Computed values

Ti4Mo [I4/m, #87]; DFT-PBEsol; ΔHf -0.05 eV per atom
InB3SbAs3 [Pm, #6]; MACE-MPA-0 (machine-learned potential); ΔHf 0.25 eV per atom
TaNbW4Mo2 [P-4m2]; r2SCAN+D3(BJ); ΔHf -0.10 eV per atom
TiTaGe [Pmmn, #59]; DFT-r2SCAN; ΔHf -0.49 eV per atom
La6Al2CO [Fm-3m, #225]; mBEEF; ΔHf -0.92 eV per atom
KAgZnSeS [P-1]; DFT-PBEsol (remark: doubtful: it relaxed to a cell whose proportions differ from the given one's by over 8%); ΔHf -0.69 eV per atom
ScMo2Al4 [I4/mmm, #139]; DFT-PBEsol; ΔHf -0.36 eV per atom
MgCdZnTeO6 [R3]; DFT-HSE06 (remark: doubtful: it includes the strain energy of another functional's geometry); ΔHf -1.54 eV per atom
NbWMo2Si8 [P4/mmm, #123]; rev-vdW-DF2; ΔHf -0.42 eV per atom
ScRhZn4 [F-43m, #216]; DFT-HSE06; ΔHf -0.55 eV per atom
B2 AuZn [Pm-3m, #221]; OFR2; ΔHf -0.20 eV per atom; vs expt.: formation enthalpy = -46.1 kJ/mol (298 K)
Hf3ZrC2N2 [Cmmm, #65]; DFT-PBEsol; ΔHf -1.50 eV per atom
TiRuW2N4 [Pmm2]; DFT (LDA) (remark: doubtful: it includes the strain energy of another functional's geometry); ΔHf -1.00 eV per atom
RhCoAl2 [Fm-3m, #225]; RPA@r2SCAN; ΔHf -0.78 eV per atom
RbRhS2 [R3m, #160]; vdW-DF2; ΔHf -1.00 eV per atom
KAgTe [P-6m2, #187]; vdW-DF3-opt2; ΔHf -0.62 eV per atom